DFT results

InGaZnO$_4$ [P2/m], tin incorporated on the indium sublattice complexed with interstitial oxygen, ordered cation arrangement, at the In site with 6 O nearest neighbours, mean distance 2.19 Å, net magnetization 1 μB in charge state 0 and 0 μB in charge state -1
functional: HSE06
remark: one charge is never the lowest (negative U); it has rearranged away from the named sites; the pair isn't bound at some charges; one vibration describes it poorly; such values missed their lab check
Huang–Rhys factor on the q = 0 potential energy surface, starting from the q = -1 structure: 48
effective mode energy in charge state 0, one-dimensional 0/-1 configuration coordinate: 20 meV
Huang–Rhys factor on the q = -1 potential energy surface, starting from the q = 0 structure: 54
effective mode energy in charge state -1, one-dimensional 0/-1 configuration coordinate: 34 meV

m-ZrO$_2$, strontium incorporated on the zirconium sublattice, total spin moment of 0 μB in the 0 charge state and 1 μB in the -1 charge state, with a metastable structure in the -1 charge state
functional: HISS
remark: one charge is never the lowest (negative U); one vibration describes it poorly; from an extrapolated curve; such values missed their lab check
Huang–Rhys factor on the q = 0 potential energy surface, starting from the q = -1 structure: 49